crystal, symmetry, theory, result
NaLa₅S₈, I4̄, r²SCAN, conduction-band effective mass 0.85 m_e
Mg₂ZnAsN, P4/mmm, r²SCAN, ab-plane effective electron mass 0.17 m_e; electron effective mass along c 0.18 m_e
C₆H₄BaN₂O₅, P1̄, r2SCAN+rVV10, electron effective mass at 4° from the a axis 3.2 m_e; effective electron mass at 12° to the [111] direction 11 m_e
PdCuGa, C2/m, r²SCAN, ρλ along the worst axis 13.6 ×10⁻¹⁶ Ω m²
SiP, C2/m, r2SCAN+rVV10 shifted to the HSE06 gap, refractive index at 589 nm in a direction 26° from the a axis 3.17; refractive index at 589 nm at 43° to the c axis 3.33; refractive index at 589 nm for light polarized along b 3.42
AgCr₅S₈, P2₁/m, r²SCAN, C44 10.2 GPa; C55 9.1 GPa; C66 50.7 GPa; C15 4.1 GPa; C25 1.6 GPa; C35 8.3 GPa
Ca₂SbAs₂, P4/mbm, r2SCAN+rVV10, DOS at the Fermi level (SOC included) 0.28 per eV per atom
FrNiAsO₄, R3̄, r2SCAN+U, magnitude of the Ni spin magnetic moment with spin-orbit coupling 1.72 μ_B
Ti₂Nb₃B₆, Cmmm, r²SCAN, mean Bader atomic volume of titanium 9.3 Å^3; mean Bader atomic volume of niobium 12.9 Å^3; mean Bader atomic volume of boron 9.6 Å^3
NaUI₄Cl₂, C2, HSE06, "theoretical smallest direct band-gap energy Eg,dir 1.94 eV"
Ca₂Ru₃Ir₂B₄, Fmmm, r²SCAN, formation energy per atom -0.5 eV atom⁻¹
Sc2Pt2Ga3Si, Cm, r²SCAN, Vzz at the Si nucleus 1.63 ×10²¹ V/m²; η of the EFG at Si 0.53
CoZnGe, P4₂/mmc, r²SCAN, imaginary part of the interband dielectric function at 0.5 eV 21; imaginary part of the interband dielectric function at 0.75 eV 14; imaginary part of the interband dielectric function at 1 eV 9.4; imaginary part of the interband dielectric function at 1.25 eV 7.8; imaginary part of the interband dielectric function at 1.5 eV 6.8; imaginary part of the interband dielectric function at 2 eV 6.2
K₄ReO₄, C2/m, r2SCAN shifted to the HSE06 gap, theoretical absorption onset relative to the band gap 0.10 eV; energy at which direct absorption first reaches 10 per micrometre 4.91 eV; direct absorption coefficient at 589 nm 0.11 per μm; limiting efficiency of a 0.5-micrometre-thick solar cell based on the direct absorption spectrum 13.0 %
Na5PuS5, C2/m, r²SCAN, "Pu 6d PDOS per atom integrated over occupied states 2.7; Pu 5f PDOS per atom integrated over occupied states 5.0; plutonium 5f band centre (filled states only, valence band top at zero) -1.30 eV; S 3p PDOS per atom integrated over occupied states 4.9; sulfur 3p band centre (filled states only, valence band top at zero) -1.28 eV"
Li3CoMnO6, C2, HSE06, "theoretical smallest direct band-gap energy Eg,dir 1.80 eV"
Li2SrNpCl8, P2/m, r2SCAN+rVV10, conduction-band effective mass 21.00 m_e
Sr₃Ir₄Si₄, I4̄3m, r²SCAN, formation energy per atom -0.9 eV atom⁻¹
Rh₅PdPt₆, Immm, r²SCAN, Rh 4d PDOS per atom integrated over occupied states 8.2; Rh 4d-band center vs. EF (occupied states) -2.76 eV; Pd 4d PDOS per atom integrated over occupied states 9.2; Pd 4d-band center vs. EF (occupied states) -3.02 eV; Pt 5d PDOS per atom integrated over occupied states 8.9; Pt 5d-band center vs. EF (occupied states) -3.67 eV
YSc2HfAs4, P2/m, r²SCAN, "free-carrier plasma frequency 4.03 eV; rms electron group velocity at EF 7.70 ×10⁵ m/s; ρ0 × λ 23.5 ×10⁻¹⁶ Ω m²; ħω_p,min 4.00 eV; ωp,max 4.06 eV; resistivity–mean free path product along the best axis 23.2 ×10⁻¹⁶ Ω m²"
Pd₃PtIn₄, R3, r²SCAN, Re(ε) at 633 nm -6.6; imaginary part of the relative permittivity at 633 nm 23
Mn3NbO8, Cc, r2SCAN+U, Pugh ratio (K/G) 2.03; vl 6.66 km/s; shear wave velocity 3.63 km/s; average elastic wave velocity vm 4.05 km/s; Debye temperature 540 K; minimum lattice contribution to the thermal conductivity 1.6 W/(m K)
K₂SrNpBr₈, P2/m, r2SCAN+rVV10, distance to the convex hull 89 meV/atom; E_coh per atom 3.62 eV atom⁻¹; mass density 3.80 g/cc; E_form (SOC) -1.897 eV atom⁻¹
HfSi₂O₆, C2/c, r²SCAN, bulk modulus (K) 105 GPa
Mg₅Sb₄, Cmce, r²SCAN, cell volume per atom 25 Å³/atom
silver metagermanate, P2₁2₁2₁, r²SCAN, m*_DOS (electrons) 0.57 m_e; effective conduction band density of states (300 K) 1.1e+19 per cm³; energy separation to the next conduction band 1.77 eV; effective mass of a hole (m*h) 1.7 m_e; hole DOS mass mdh 2.5 m_e; VB effective density of states at 300 K 9.8e+19 per cm³
La₂GeO₂S₃, Pnma, HSE06, theoretical band gap 3.5 eV
Mg₂NiIn₂, I4₁/amd, r²SCAN, cell volume per atom 20 Å³/atom
Sc₁₂Mg₃Hf, P4/mmm, r²SCAN, density of states at the Fermi level 0.94 per eV per atom
Nb2W2Mo3, C2/m, r²SCAN, imaginary part of the interband dielectric function at 3 eV 21; imaginary part of the interband dielectric function at 5 eV 24
BaNi₆Ga₁₂, R3̄m, r²SCAN, density of states at the Fermi level 0.32 per eV per atom
Y₃CoO₆, Cmc2₁, HSE06, theoretical band gap 3.3 eV